{"formula": "a-InGaZnO4 obtained at a quenching rate of 3 K ps⁻¹", "case": "O atom (bonded to 2 In, 1 Ga and 1 Zn; 3.19 Å from the defect) at interstitial H (charge -1; as a hydroxyl; nearest metals In at 2.3 Å, Ga at 2.5 Å, In at 2.5 Å, Ga at 2.8 Å and Zn at 3.0 Å)", "xc": "HSE06 on r2SCAN geometries", "remark": "such values missed their lab check; a learned potential made the glass; metals trap two of the electrons, and in HSE06 such forms are almost never as stable as charge +1", "C_Q (e²qQ/h) of ¹⁷O [MHz]": -2.12}